With transition-state theory on rev-vdW-DF2//r2SCAN+rVV10 (no better than guessing on published processes), we obtain for the initial uptake of bis(ethylcyclopentadienyl)ruthenium after the inhibitor acetic acid (100 Pa; a full layer wherever it stays) on clean Ru(0001) vs. AlN(0001) with 75% of the surface Al atoms terminated by NH2 and 25% by NH3 (precursor pressure of 10 Pa) (remark: this method missed its lab check on sticking probabilities; first steps on ideal surfaces, not a film's selectivity; this approach missed its lab check on selectivity; uptake on AlN may be too low; uptake on Ru(0001) is rough) a log10 of the uptake rate ratio of Ru(0001) to AlN at 150 °C of -6.4, a log10 of the uptake rate ratio of Ru(0001) to AlN at 250 °C of -5.4 and a log10 of the uptake rate ratio of Ru(0001) to AlN at 350 °C of -4.7.